With PBEsol, we obtain for Ni substituting for Pt (next to 1 Mn and 11 Pt) in MnPt8 (I4/mmm) (1 in 24) a DOS within ~0.4 eV of EF of 1.172 states/eV per atom, a spin polarisation in the vicinity of the Fermi level of 18.95 % and a highest spin moment of any atom of 3.583 μ_B.
Calculations on the point defect In_Si (next to 9 Si, 4 Ti and 1 W) in WTi3Si8 (C222, No. 21) (substitution level 1/16) with HSE03+SOC yield a DOS within ~0.4 eV of EF of 0.267 states/eV per atom.
Calculations on RuMo2V3 (P4/mmm, No. 123) with PBEsol yield a DOS within ~0.4 eV of EF of 0.705 states/eV per atom.
With HSE06, we obtain for the point defect Hf_La in Al2ZnLaSi (I4mm, No. 107) (substitution level 1/9) a DOS within ~0.4 eV of EF of 0.400 states/eV per atom.
With r2SCAN+SOC, we obtain for the point defect Ge_Ir[0] (site 3 of 3) in Ir4Sr2GeSb3 (P-4m2, No. 115) (30 atoms per supercell) a DOS within ~0.4 eV of EF of 0.487 states/eV per atom.
Calculations on the point defect V_Mg[0] (site 2 of 2) in TiTa3Mg4N8 (R-3m, No. 166) (32 atoms per supercell) with MS1 yield a DOS within ~0.4 eV of EF of 0.244 states/eV per atom.
Calculations on BiSnTi4N2 (P-6m2, No. 187) with HSE06 yield a DOS within ~0.4 eV of EF of 0.431 states/eV per atom.
With r2SCAN, we obtain for a neutral Hf vacancy in Hf3PdNiAuAl3 (P3) (27-atom cell) a DOS within ~0.4 eV of EF of 0.528 states/eV per atom.
With r2SCAN, we obtain for ZnCu2CaBa2O6 (P4/mmm, No. 123) a DOS within ~0.4 eV of EF of 0.120 states/eV per atom.
With MS-B86bl, we obtain for the point defect Si_i[0] in NbZrSi2As2 (P4mm, No. 99) (24 atoms per supercell) a DOS within ~0.4 eV of EF of 0.314 states/eV per atom.
Calculations on CaCo2Si2N (I4/mmm) with HSE12 yield a DOS within ~0.4 eV of EF of 0.345 states/eV per atom.
Calculations on the point defect V_Sn[0] in SnGePbSi5 (Cm, No. 8) (32 atoms per supercell) with r2SCAN yield a DOS within ~0.4 eV of EF of 0.232 states/eV per atom.
With HSEsol, we obtain for the point defect Ti_Si[0] in CoTiSi (P4/nmm, No. 129) (24 atoms per supercell) a DOS within ~0.4 eV of EF of 0.510 states/eV per atom.
With HSE06, we obtain for the point defect Zn_Pd[0] (next to 4 Pd, 4 Ti and 6 Zn) in Zn3Pd2Ti (P4mm, No. 99) (24 atoms per supercell) a DOS within ~0.4 eV of EF of 0.346 states/eV per atom, a spin polarisation in the vicinity of the Fermi level of 7.97 %, a net spin magnetisation per cell of 3.425 μ_B and a highest spin moment of any atom of 0.722 μ_B.
Calculations on the point defect As_Ge (site 4 of 4) in Ge4C (P-1, No. 2) (substitution level 1/24) with r2SCAN+D3(BJ) yield a DOS within ~0.4 eV of EF of 0.104 states/eV per atom.
With HISS, we obtain for Sn2Si2CGe3 (Cmm2) a DOS within ~0.4 eV of EF of 0.005 states/eV per atom.
With rMS-RPBEl, we obtain for Fe substituting for Mg in MgLa2N2 (I4/mmm) (1 in 5) a DOS within ~0.4 eV of EF of 0.331 states/eV per atom, a spin polarisation in the vicinity of the Fermi level of -5.24 %, a net spin magnetisation per cell of 2.679 μ_B and a highest spin moment of any atom of 2.619 μ_B.
Calculations on V2NiSe6 (C2/m, No. 12) with BEEF-vdW yield a DOS within ~0.4 eV of EF of 0.358 states/eV per atom.
Calculations on the point defect Ir_Al in NiAs-type aluminium phosphide (P63/mmc, No. 194) (x_Ir = 2.78%) with PBEsol (remark: doubtful) yield a DOS within ~0.4 eV of EF of 0.209 states/eV per atom.
Calculations on Ag4YMg8 (C2/m, No. 12) with HSE06 yield a DOS within ~0.4 eV of EF of 0.421 states/eV per atom.
With PBEsol, we obtain for the point defect Zr_Ta (site 2 of 2) in MoW4Ta3 (P4/mmm, No. 123) (substitution level 1/12) a DOS within ~0.4 eV of EF of 0.571 states/eV per atom.
Calculations on the point defect Zr_Ru in Ru2B3 (P63/mmc, No. 194) (substitution level 1/16) with PBEsol yield a DOS within ~0.4 eV of EF of 0.239 states/eV per atom.
Calculations on the point defect V_P[0] (8-fold site) in Co7P4 (P-6m2, No. 187) (33 atoms per supercell) with HSE06 yield a DOS within ~0.4 eV of EF of 0.213 states/eV per atom, a spin polarisation in the vicinity of the Fermi level of 20.37 %, a net spin magnetisation per cell of 16.17 μ_B and a highest spin moment of any atom of 2.138 μ_B.
Calculations on LaB8 (P6/mmm, No. 191) with WC yield a DOS within ~0.4 eV of EF of 0.399 states/eV per atom.